methylated amorphous SiO2 as a model for SiOCH, with 2.8 Si–CH3 nm⁻² and 1.4 OH nm⁻², reaction O-H* + Ru(EtCp)2 → O-Ru(EtCp)* + EtCpH (Ru(EtCp)2 = bis(ethylcyclopentadienyl)ruthenium) at a full inhibitor layer of (3-aminopropyl)triethoxysilane (bound by APTES + H* → SiC7H18NO2* + C2H6O; 0.7 per nm²), cell footprint 1.45 nm², gas pressure set to 10 Pa by transition-state theory on HSE06-D3(BJ)//r2SCAN+rVV10 (remark: not checked against measurements; one patch of a glass that a learned potential made; the slab may have a lower form; with estimated vibrations) → log10 of the surface reaction rate constant relative to the adsorbed state, k in s⁻¹, T = 250 °C -13.8
amorphous HfO2 with 6.7×10¹⁴ OH/cm², reaction [C5H7O2]* + MoCl5 → Cl* + [C5H7O2]MoCl4* at a full inhibitor layer of acetylacetone (enol) (bound by Hacac + OH* → C5H7O2* + H2O; 3.3 per nm²), cell footprint 1.19 nm², gas pressure set to 10 Pa by transition-state theory on HSE06-D3(BJ)//r2SCAN+rVV10 (remark: not checked against measurements; an electron may have moved between the precursor and the surface; its electronic state is in doubt; one patch of a glass that a learned potential made; the adsorbed precursor is ionized, so this holds only at about one per cell; with estimated vibrations) → log10 of the surface reaction rate constant relative to the adsorbed state, k in s⁻¹, T = 400 °C -0.6
bare (110) face of tungsten, reaction Hf(NMe2)4 → C8H23HfN4* + H* (by C-H scission; Hf(NMe2)4 = tetrakis(dimethylamido)hafnium) at a full inhibitor layer of butyltrihydroxysilane (bound by Si(nBu)(OH)3 → SiC4H11O3* + ½ H2; 5.4 per nm²), less one molecule per cell,, cell footprint 1.48 nm², gas pressure set to 10 Pa by transition-state theory on optB88-vdW//r2SCAN+rVV10 (remark: not checked against measurements; from a constrained structure, not a true saddle; the reference layer relaxed to a lower form; with estimated vibrations) → log10 of the surface reaction rate constant relative to the adsorbed state, k in s⁻¹, T = 250 °C -41.7
bare Cu(111), reaction Hf(NMe2)4 → Hf(NMe2)3* + NMe2* (Hf(NMe2)4 = tetrakis(dimethylamido)hafnium) at a full inhibitor layer of isopropanol (bound by iPrOH → C3H7O* + ½ H2; 3.4 per nm²), 1.48 nm² cell, gas at 10 Pa by transition-state theory on optB88-vdW//r2SCAN+rVV10 (remark: not checked against measurements; from a constrained structure, not a true saddle; the inhibitors move aside, over an unknown barrier; with estimated vibrations) → log10 of the surface reaction rate constant relative to the adsorbed state, k in s⁻¹, T = 250 °C -12.7